First-principles data

When the reaction Si2H6* → SiH3SiH2* + H* on Ni-terminated δ-Ni2Si(100) (axes b < a < c) precovered with 13.4 Si per nm² (1.05 nm² cell) is calculated with optB88-vdW//rev-vdW-DF2 (remark: the same calculation in rev-vdW-DF2 missed its lab check on clean surfaces' barriers; the surface itself rearranges; it binds differently on the clean surface), the E_TS(covered) − E_TS(clean), both relative to the gas phase is 2.77 eV. We ran HSE06 (partly with r²SCAN force constants) + T-matrix and Boltzmann transport on Ge on Zn's site in zinc-blende ZnSe (F-43m) (neutral, 1e20 defects/cm³) (remark: the same calculation in r2SCAN missed its lab check; from a small supercell, whose images affect the defect strongly) and found that its lattice contribution to the thermal conductivity at 200 K is 13.8 W m⁻¹ K⁻¹, its lattice contribution to the thermal conductivity at 400 K is 7.80 W m⁻¹ K⁻¹ and its lattice contribution to the thermal conductivity at 600 K is 5.28 W m⁻¹ K⁻¹. We ran HSE06 on r²SCAN+rVV10 geometries on rock salt Zn0.67Mg0.33O with S on 8.33% of the anion sites (unstressed, disorder represented by a single Zn32Mg16O44S4 quasirandom cell) (remark: this method missed its lab check) and found that its computed band gap (counting any defect levels) is 2.97 eV. When Zn substituting for Al at the Σ3 (111)[1-10] symmetric tilt grain boundary in RhAl with the CsCl structure (preferred segregation site, areal solute density 1/0.61 nm⁻²) is calculated with DFT-r2SCAN, the minimum Zn-Al distance from the solute is 2.34 Å, the minimum Zn-Rh distance from the solute is 2.51 Å and the Voronoi atomic volume of segregated Zn is 13.8 Å³. We ran DFT-r2SCAN on Be migration by the interstitial mechanism in Ti (P63/mmc) and found that its magnetic moment of Be in the lowest-energy state is 0 μ_B, its defect relaxation volume in the ground state is 11.1 Å³ and its minimum Be-Ti distance in the ground state is 2.22 Å. We ran PBEsol on rescaled r²SCAN geometries on decohesion at a (111) layer of sulfur atoms substituting for rhodium in Rh (Fm-3m) (S areal density 4.0 nm⁻², i.e. 1 per 4 in-plane primitive cells, uncharged cell, interlayer spacing 2.19 Å at the cut) (remark: the same calculation in r2SCAN missed its lab check; may be of another magnetic state) and found that its E_seg per S atom (bulk → relaxed cleavage surface, negative values weaken cohesion) is -1.65 eV and its relative change in relaxed W_sep vs. the pure crystal is -21.7 %. We ran DFT-PBEsol on the band of the Hf-O stretch of OH bonded to two Hf (mixed with the bend of OH bonded to two Hf; one mode per cell) at the reacting site after the step (O)2HfCl2* + H2O → (O)2HfCl(OH)* + HCl (earlier: HfCl4 binds at O-H and loses Cl as HCl, then the grafted group loses Cl as HCl to another O-H) on OH-covered monoclinic HfO2(-111) (2.3 terminal OH nm⁻², 2.3 bridging OH nm⁻²) (slab model with a cell area of 1.3 nm²) (remark: the product may have lower forms) and found that its d_avg of the bonds involved in the stretching mode is 2.018 Å. When cubic BN (F-43m) with Si on 1.56% of the B sites (1.3×10²¹ cm⁻³) (periodic array of neutral dopants, at the undoped r2SCAN lattice, no spin-orbit coupling) is calculated with LAK on r²SCAN geometries (remark: not checked against measurements), the computed bandgap of the undoped material is 5.527 eV. When gaseous CoOCl2 is calculated with PBE0-D3(BJ)//ωB97X-D3(BJ), the energy of the sextet relative to the quartet is 21.6 kJ/mol. We ran HSE06-D3(BJ) on r²SCAN+rVV10 geometries on one H2O molecule on free-standing monolayer h-BN with a 13-atom hole (the three rings about one B) whose 9 rim atoms each carry one H (in its physisorption well) and found that its computed Γ-point band gap (92-atom sheet supercell) is 5.29 eV. When a freestanding (001) thin film (t = 0.73 nm) of ZrSi2 (zirconium silicide) (Cmcm) (at 300 K, for charge transport in the [100] direction in a slab of 4 atomic planes) is calculated with RPBE on rescaled r²SCAN geometries (remark: not checked against measurements), the width-normalized ballistic conductance is 3.64 G₀/nm, the ballistic conductance normalised to cross-sectional area is 0.382 ×10¹⁵ S/m², the ballistic conductance per unit area relative to bulk is 1.12 and the conductivity relative to bulk at the same constant relaxation time is 0.803. We ran transition-state theory with Eckart tunneling on r²SCAN-D4//ωB97X-D3(BJ) on the gas-phase ligand exchange In(CH3)3 + Si(CH3)3(N(CH3)2) → In(N(CH3)2)(CH3)2 + Si(CH3)4 (remark: not checked against measurements) and found that its base-10 logarithm of the limiting high-pressure rate constant k_∞ in cm³ molecule⁻¹ s⁻¹ at 100 °C is -35.1, its base-10 logarithm of the limiting high-pressure rate constant k_∞ in cm³ molecule⁻¹ s⁻¹ at 200 °C is -31.5, its base-10 logarithm of the limiting high-pressure rate constant k_∞ in cm³ molecule⁻¹ s⁻¹ at 300 °C is -29.0 and its base-10 logarithm of the limiting high-pressure rate constant k_∞ in cm³ molecule⁻¹ s⁻¹ at 400 °C is -27.3.